Ti2CN (space group #59), uniaxially strained by +1.6% along [010], zero transverse strain by DFT (PBEsol) => average DOS within approximately ±0.2 eV of the Fermi level 0.295 states/eV per atom, E_strain 4.259 meV/atom, uniaxial normal stress (compression negative) 8.893 GPa
W2MoN3 (space group #38), (001) biaxial strain, ε = +2% by DFT (PBEsol) => average DOS within approximately ±0.2 eV of the Fermi level 0.537 states/eV per atom, E_strain 19.53 meV/atom, average of the two in-plane principal stresses (tension taken as positive) 15.28 GPa
L11 NiCu (space group #166), at 1.5 gigapascals by DFT (PBEsol) (remark: doubtful) => average DOS within approximately ±0.2 eV of the Fermi level 0.845 states/eV per atom
γ-molybdenum monocarbide (space group #187) by DFT (PBE) => average DOS within approximately ±0.2 eV of the Fermi level 0.207 states/eV per atom, ⟨v_F⟩ 5.772 10⁵ m/s